La1 Mg1 Sn1 (I4/mmm, No. 139), neutral vacant La site (Va$_\text{La}$), periodic cell with 30 atoms by DFT (PBEsol) (remark: doubtful: the average over energy may be far from the value at the Fermi level itself, and can even change the other way) -> density of states within about 0.4 eV of the Fermi energy 0.594 states/eV per atom
hexagonal Sb$_{2}$Te (P-3m1, No. 164), Ag-on-Sb substitution (Ag$_\text{Sb}$) (site 3 of 3), x_Ag = 4.17% by rev-vdW-DF2 -> density of states within about 0.4 eV of the Fermi energy 0.284 states/eV per atom
A15 Nb$_{3}$Si (Pm-3n, No. 223), Cd-on-Si substitution (Cd$_\text{Si}$), 1 of 8 replaced by r2SCAN+D3(BJ)-ATM -> density of states within about 0.4 eV of the Fermi energy 1.017 states/eV per atom
Ni1 Ta3 (Pm-3n, No. 223), neutral interstitial N atom (N$_\text{i}$), periodic cell with 32 atoms by v2-sregTM -> density of states within about 0.4 eV of the Fermi energy 0.899 states/eV per atom
Mo3 S2 Se6 Ti1 (Cm, No. 8), N-on-S substitution (N$_\text{S}$) (next to 3 Mo), 1 of 4 replaced by HSE06+D3(BJ) -> density of states within about 0.4 eV of the Fermi energy 0.180 states/eV per atom
Co2 Hf1 Si2 (I4/mmm, No. 139), Pt-on-Co substitution (Pt$_\text{Co}$), 1 of 10 replaced by r2SCAN meta-GGA -> density of states within about 0.4 eV of the Fermi energy 0.480 states/eV per atom
As1 Fe1 Sb1 (P2/m, No. 10) by r2SCAN meta-GGA -> density of states within about 0.4 eV of the Fermi energy 0.383 states/eV per atom
Co1 Fe3 Ni6 Pt4 (Pm, No. 6) by DFT (PBEsol) -> density of states within about 0.4 eV of the Fermi energy 1.166 states/eV per atom, spin polarization near the Fermi level -56.30 %, maximum local spin moment 2.851 μ_B, formation energy referenced to the R-3m phases of Co$_{2}$Pt$_{2}$Ni$_{3}$ and Fe$_{2}$Pt$_{2}$Ni$_{3}$ -5.247 meV/atom
Hf1 N5 Ti5 (C2/m, No. 12), Zr-on-Ti substitution (Zr$_\text{Ti}$) (site 1 of 3), x_Zr = 10% by HSE06 hybrid DFT -> density of states within about 0.4 eV of the Fermi energy 0.358 states/eV per atom
L12-ordered CoPt$_{3}$, Pd-on-Pt substitution (Pd$_\text{Pt}$), 1 of 24 replaced by DFT (PBEsol) -> density of states within about 0.4 eV of the Fermi energy 1.323 states/eV per atom, spin polarization near the Fermi level -44.57 %, net magnetic moment of the simulation cell (spin only) 21.74 μ_B, maximum local spin moment 1.922 μ_B
Ge1 Ir4 La2 Sn3 (P-4m2, No. 115), neutral antisite Sn on the Ir sublattice (Sn$_\text{Ir}$) (site 1 of 3), periodic cell with 30 atoms by DFT (PBEsol) -> density of states within about 0.4 eV of the Fermi energy 0.583 states/eV per atom
Ir1 O5 Sr1 Zn1 (C2/c, No. 15), neutral vacant Zn site (Va$_\text{Zn}$), periodic cell with 32 atoms by r2SCAN meta-GGA -> density of states within about 0.4 eV of the Fermi energy 0.288 states/eV per atom, spin polarization near the Fermi level 61.53 %, net magnetic moment of the simulation cell (spin only) 9.993 μ_B, maximum local spin moment 1.003 μ_B